compound	symmetry	method	volume per atom [Å3/atom]
Cs2RaP2O6	R-3m, No. 166	DFT-r2SCAN	20